Computed values

| crystal | space group | theory | density of states at the Fermi level [per eV per atom] |
|---|---|---|---|
| Y2Zn2Si3 | Cmcm | DFT-r2SCAN | 0.15 |
| Ca5Mg4 | C2/m | DFT-r2SCAN | 0.88 |
| Mg2Pt9Ga | P4/mmm | DFT-r2SCAN | 0.79 |
| Au2Nb4Ta3 | C2/m | DFT-r2SCAN | 0.85 |
| GaCuU | P6_3/mmc | DFT-r2SCAN | 0.81 |
| La2PS | Pmmn | r2SCAN+rVV10 | 0.36 |
| Ga2Pd3 | I4/mmm | DFT-r2SCAN | 0.31 |
| Rh4ZrMg2Ge | P4/mmm | DFT-r2SCAN | 0.24 |